Calculated properties

According to ωB97M-V/SMD//B3LYP-D4 with no outer waters, [TaO(C₂O₄)(OH)₃]2- (solvent: water) (distorted octahedral, singlet, ligand bound by 2 carboxyl O; ligand, in any protonation state: oxalate) has an ε_HOMO of -9.755 eV, an orbital energy of the possibly diffuse LUMO of 0.937 eV, a solvation energy from a continuum solvent model of -808.6 kJ mol⁻¹ and a magnitude of the dipole moment with the center of mass as origin of 8.21 D.

At the r²SCAN level, the O–Hf complex (Oᵢ–Hf(Si)) in beta-silicon nitride (charge state 0) shows a Bader atomic charge at a single N site (distance to defect centre: 1.5 Å) of -1.43 e, an avg. Bader charge (2 N sites, 2.2 Å from defect center) of -2.13 e, an avg. Bader charge (2 Si sites, 2.8 Å from defect center) of 3.08 e, a Bader atomic charge at a single N site (distance to defect centre: 2.8 Å) of -2.29 e, a Bader atomic charge at a single N site (distance to defect centre: 2.9 Å) of -2.14 e and an avg. Bader charge (2 Si sites, 3.0 Å from defect center) of 3.08 e.

According to r²SCAN, a Zn atom (bonded to 5 O; 3.93 Å from the defect) at an O vacancy (charge +2; the missing O was bonded to 3 Zn; nearest metals Zn at 1.8 Å, Zn at 1.9 Å, Ga at 3.0 Å, Ga at 3.1 Å and Ga at 3.2 Å) in amorphous Ga-Zn oxide (Ga:Zn = 1:2) (remark: such values missed their lab check; a learned potential made the glass; includes a lasting rearrangement of the glass; the sign means little, as η is near 1) has a ⁶⁷Zn C_Q of 12.6 MHz and an electric field gradient asymmetry parameter of 0.92.

According to LDA on r2SCAN+rVV10 geometries, a polar Pca2_1 ZrO₂(001) slab between the Ti faces of two TiN(111) electrodes shorted together (8 cation planes thick, rock-salt TiN strained to fit the film, abrupt single-domain model, polarization counted from cubic fluorite, with 1/2 N added for each outermost cation at its top interface, polarized away from the top interface) (remark: not checked against measurements; a band edge is near the Fermi level in r2SCAN+rVV10, so carriers may spill into the film) has a normal component of the electric field within the film (negative if directed against the polarisation) of -3.1 MV/cm.

According to rev-vdW-DF2, a single Sn adatom on θ-TaN(0001), with a full layer of NH in the places of the next N (remark: an idealized termination) has a shortest adatom–N bond length at the saddle point of the hop with the lowest activation energy of 2.14 Å, a perpendicular height at the transition state for the most favourable hop, referenced to the clean surface's highest atom of 0.69 Å, a net atomic charge from Bader analysis at the saddle of the easiest hop of 0.97 e and a magnitude of the adatom's Hirshfeld spin moment at the transition state of the lowest-barrier hop of 0.00 μ_B.

At the transition-state theory on r2SCAN+rVV10 level, one triplet O2 molecule in glassy La₂Si₂O₇ (at one cell's bottleneck, in a ring of 3 La, 2 Si and 5 O atoms, centred 1.63 Å from the nearest atom of the undisturbed glass, closest contact O to O 2.34 Å) (remark: not checked against measurements; a learned potential made the glass; bonds of the glass change; the search can miss sites where the gas takes an electron or reacts; one of the path's saddles is unconfirmed, so the barrier may be too low; a lower path may be missing; uncertain by an order of magnitude or more; a real film may be far more permeable) shows a cell-specific log10 permeability (mol/(m s Pa), dilute gas, T = 25 °C) of -50.3, a cell-specific log10 permeability (mol/(m s Pa), dilute gas, T = 200 °C) of -37.4, a cell-specific log10 permeability (mol/(m s Pa), dilute gas, T = 400 °C) of -30.8 and a cell-specific log10 permeability (mol/(m s Pa), dilute gas, T = 900 °C) of -24.1.

According to r2SCAN on r2SCAN+rVV10 geometries, an O atom (in C7H12NOZr; bonded to H and Zr, and to Hf of the surface) of the adsorbed product of the step O-Zr(C5H5)(NMe2)2* + H2O → O-Zr(C5H5)(NMe2)(OH)* + HNMe2 (earlier: ZrCp(NMe2)3 binds at O-H and loses NMe2 as HNMe2) on hydroxylated monoclinic HfO2(-111), with 2.3 terminal OH and 2.3 bridging OH per nm² (coverage 0.76 per nm²) (remark: the product may have lower forms) has an O Bader charge (ground state) of -1.34 e, an atoms-in-molecules (AIM) charge on O with the core vacancy present and its charge counted of -0.83 e and a Bader electrons gained by the adsorbate upon core-hole creation (overestimates the charge transfer) of 0.22.

According to HSE, the Zr–Ga complex (Zr(Al)–Ga(Al)) in aluminum nitride (charge 0, spin 1/2, about Cs symmetry, nucleus: N with 2 Al at 1.86 Å, 1 Ga at 1.92 Å and 1 Zr at 2.20 Å, 2.2 Å from the atom with the most spin) has a ¹⁴N principal hyperfine coupling constant (smallest in magnitude) of -0.61 MHz, a ¹⁴N A-tensor eigenvalue of intermediate magnitude of -3.98 MHz, an A(¹⁴N) principal value (largest in magnitude) of -4.19 MHz and a core-polarization correction to the ¹⁴N Fermi-contact hyperfine coupling of -0.15 MHz.

According to HSE, a regular Si atom (as a self-trapping site) near the interface of SiO2 on the polar faces of 4H-SiC (model 3) (2.6 Å inside the a-SiO₂ layer, measured from interface 1 with the Si-face (0001) of 4H-SiC, site bonded to 4 O atoms) (remark: one site in one model; this method missed its lab check) has an A_iso(29Si) of the atom with the highest spin population, q = -1 of -1186.1 MHz.

According to rev-vdW-DF2, the band of the bend of SiH bonded to three Si (4 modes per cell) at the reacting site after the step Si-H* + Si(nPr)Cl3 → Si-Si(nPr)Cl2* + HCl on Si(100)-(2×1), with one H on each dimer atom (1.2 nm² cell) (remark: not checked against measurements; the product may have lower forms) has an IR intensity per cell from the dynamic dipole normal to the surface of 0.3 km/mol.

According to binary-encounter-Bethe (BEB) theory on G0W0 levels//ωB97X-D3(BJ), gaseous BH(NHMe)2 (name: bis(methylamino)borane) (remark: not checked against measurements) has an electron-impact TICS at 10 eV of 0.191 Å², an electron-impact TICS at 12 eV of 0.649 Å², an electron-impact TICS at 15 eV of 1.83 Å², an electron-impact TICS at 20 eV of 4.79 Å², an electron-impact TICS at 30 eV of 9.18 Å² and an electron-impact TICS at 50 eV of 12.8 Å².

According to rev-vdW-DF2, BH adlayer on the Ir(100) surface (1.19 nm² surface supercell) has an average formation energy per adsorbate at a coverage of 14.3 nm⁻², relative to gas-phase BH₃ and H₂ of -2.25 eV, an average formation energy per adsorbate at a coverage of 15.9 nm⁻², relative to gas-phase BH₃ and H₂ of -2.15 eV and an average formation energy per adsorbate at a coverage of 21.0 nm⁻², relative to gas-phase BH₃ and H₂ of -1.78 eV.

According to DD-PBE0 on HSE06 geometries, the Mn–Li complex (Mn(Ga)–Li(Ga)) in gallium nitride (charge +1, spin 1/2, about Cs symmetry, nucleus: Ga with 4 N at 1.92 to 1.96 Å, 6.12 Å from the atom with the most spin, mean of 2 alike) (remark: the ground state is unsure; may not be the lowest state of this charge; may be spin-contaminated) has an e²qQ/h for ⁶⁹Ga of 15.1 MHz and a spin density integrated over the atom's Voronoi cell of 0.005 electrons.

According to r²SCAN, scandium trialuminide (Pm3̄m, cubic) (L1_2, 4 GPa constant pressure, tensile load along [111], other stress components relaxed, stress and strain referenced to the state under pressure) (remark: past the first instability in r2SCAN) has a true tensile stress at 17.5% strain of 20.1 GPa, a true tensile stress at 20% strain of 20.4 GPa, a true tensile stress at 22.5% strain of 20.3 GPa, a true tensile stress at 25% strain of 20.3 GPa, a true tensile stress at 27.5% strain of 20.2 GPa and a true tensile stress at 30% strain of 20.1 GPa.

At the transition-state theory with Eckart tunneling on ωB97M-V//ωB97X-D3(BJ) level, the oxidative addition reaction RhCl₃ + N₂H₄ → Rh(NH₂)₂Cl₃ in the gas phase (remark: this method missed its lab check on rates; a ground state's spin is unsure; spin-contaminated; may be far slower at low pressure; the pair may be trapped as a complex) shows a decadic logarithm of the reaction rate constant in cm³ per molecule per second at 100 °C in the high-pressure limit of -16.3, a decadic logarithm of the reaction rate constant in cm³ per molecule per second at 200 °C in the high-pressure limit of -15.9, a decadic logarithm of the reaction rate constant in cm³ per molecule per second at 300 °C in the high-pressure limit of -15.6 and a decadic logarithm of the reaction rate constant in cm³ per molecule per second at 400 °C in the high-pressure limit of -15.3.

According to HSE06 ΔSCF on r2SCAN+rVV10 geometries, a surface O atom (bonded to 2 H and Zn; donating 2 H bonds to F; 0.6 Å above the adsorbate-free surface's top heavy atom) beside reacted NF3 (split into NO (with O from the slab, on O) and 3 × F (on Zn)) on hydroxylated wurtzite ZnO(0001), with 5.6 bridging OH per nm² (coverage 0.92 per nm²) (remark: its lab check passed, but had no case like this; the slab has an unscreened polarization field; the slab's own field lowers the top's lines by roughly 0.2 eV against the substrate's; other products may be lower) has an O 1s binding energy (referenced to the vacuum level of the adsorbate-free surface, calibrated to one measured line) of 536.39 eV and a ΔEB(O 1s) relative to the substrate line of 3.27 eV.